Computed values

Compound  Case  Method  Remark  Result
gaseous W(CO)4(NCMe)  name: (acetonitrile)tetracarbonyltungsten  PBE0-D3(BJ)//ωB97X-D3(BJ)  not checked against measurements  vertical ionization potential 7.34 eV; adiabatic ionisation energy 7.19 eV; EA (vertical) 1.17 eV; adiabatic electron affinity 1.35 eV; anion VDE 1.55 eV
gaseous TiCl3(OtBu)  name: (tert-butoxo)trichlorotitanium  r2SCAN-D4//ωB97X-D3(BJ)  not checked against measurements  vertical ionization potential 10.12 eV; EA (vertical) 1.02 eV; adiabatic electron affinity 1.74 eV; anion VDE 2.21 eV
gaseous Ta(NH2)  name: amidotantalum  r2SCAN-D4//ωB97X-D3(BJ)  not checked against measurements; not a one-electron transition, so may not be a spectrum's first strong band  vertical ionization potential 6.83 eV
gaseous AsH2(NHMe)  name: (methylamino)arsine  B2GP-PLYP-D3(BJ)//ωB97X-D3(BJ)  not checked against measurements  vertical ionization potential 9.14 eV; adiabatic ionisation energy 8.20 eV